Crystal; System; Functional; Remark; Length of the breaking Sc-N bond in the transition state [Å]; Magnitude of the imaginary frequency at the transition state in the rigid-slab approximation [cm^-1]; net Bader charge on the adsorbate in the activated complex [e]; ZPE difference between transition state and initial state [eV]
reaction Sc(N(CH3)2)3* → Sc(N(CH3)2)2* + N(CH3)2* on Al/Sc-terminated Al3Sc(111) precovered with 5.4 C2H5 per nm²; 2.03 nm² cell; rev-vdW-DF2; the layer rearranges into a higher form than its reference, and a lower one may exist; 3.21; 4; -0.08; 0.04